* CsBr4Cl (P2_1/m, No. 11): hybrid DFT (HSE06) calculated least direct gap 3.20 eV
* WMoSe4 (P-6m2, No. 187): HSE06+D3 formation energy -0.65 eV per atom